formula	system	functional	remark	r_min from He to the host [angstrom]	number of nearest neighbours of He
one additional He atom incorporated in an amorphous TaN matrix	mean over cells, at the most stable site	r2SCAN	a learned potential made the glass	2.30	13.7
an extra He atom in amorphous Ta2N	mean over cells, at the most stable site	r2SCAN	a most stable site has a host atom moved to another place, and a lower one may have been missed; a learned potential made the glass	2.14	4.3